First-principles data

formula	symmetry	functional	result
CuMgScSe<sub>3</sub>	No. 63	DFT (r2SCAN)	electron effective mass for density of states calculations 1.3 m_e; effective density of states in the conduction band at room temperature 3.8e+19 per cm³; CB1–CB2 separation 0.00 eV; hole effective mass 0.58 m_e; DOS effective mass m*<sub>DOS</sub> (holes) 0.98 m_e; effective density of states at the valence band edge at room temperature 2.4e+19 per cm³
CsUTeO6	Imma	DFT (r2SCAN)	electron effective mass for density of states calculations 1.6 m_e; effective density of states in the conduction band at room temperature 5e+19 per cm³; energy separation to the next conduction band of the same spin 0.92 eV; DOS effective mass m*<sub>DOS</sub> (holes) 38 m_e; effective density of states at the valence band edge at room temperature 5.9e+21 per cm³; separation of the two highest valence bands in the VBM spin channel 1.63 eV
Li<sub>5</sub>ScO<sub>4</sub>	No. 10	DFT (r2SCAN)	electron effective mass for density of states calculations 2.3 m_e; effective density of states in the conduction band at room temperature 8.6e+19 per cm³; CB1–CB2 separation 1.65 eV; hole effective mass 2.4 m_e; DOS effective mass m*<sub>DOS</sub> (holes) 3.9 m_e; effective density of states at the valence band edge at room temperature 1.9e+20 per cm³
LaTeF	No. 194	DFT (r2SCAN)	electron effective mass for density of states calculations 0.36 m_e; effective density of states in the conduction band at room temperature 5.5e+18 per cm³; CB1–CB2 separation 1.15 eV; hole effective mass 0.93 m_e; DOS effective mass m*<sub>DOS</sub> (holes) 1.5 m_e; effective density of states at the valence band edge at room temperature 4.4e+19 per cm³
NaCoHfS<sub>3</sub>	No. 11	DFT (r2SCAN)	electron effective mass for density of states calculations 3.2 m_e; effective density of states in the conduction band at room temperature 1.4e+20 per cm³; energy separation to the next conduction band of the same spin 0.00 eV; separation between the spin-up and spin-down conduction band minima 0.40 eV; hole effective mass 1.9 m_e; DOS effective mass m*<sub>DOS</sub> (holes) 2.9 m_e
Rb<sub>2</sub>RuBrCl<sub>5</sub>	No. 107	r²SCAN+rVV10	electron effective mass for density of states calculations 8.8 m_e; effective density of states in the conduction band at room temperature 6.6e+20 per cm³; energy separation to the next conduction band of the same spin 0.01 eV; hole effective mass 4.6 m_e; DOS effective mass m*<sub>DOS</sub> (holes) 3.8 m_e; effective density of states at the valence band edge at room temperature 1.8e+20 per cm³
LaVN<sub>3</sub>	No. 1	DFT (r2SCAN)	electron effective mass for density of states calculations 2.8 m_e; effective density of states in the conduction band at room temperature 1.2e+20 per cm³; CB1–CB2 separation 0.57 eV; hole effective mass 1.0 m_e; DOS effective mass m*<sub>DOS</sub> (holes) 1.2 m_e; effective density of states at the valence band edge at room temperature 3.3e+19 per cm³
CaLuO(BO<sub>3</sub>)	No. 62	DFT (r2SCAN)	electron effective mass for density of states calculations 0.54 m_e; effective density of states in the conduction band at room temperature 1e+19 per cm³; CB1–CB2 separation 0.37 eV; hole effective mass 3.9 m_e; DOS effective mass m*<sub>DOS</sub> (holes) 7.7 m_e; effective density of states at the valence band edge at room temperature 5.3e+20 per cm³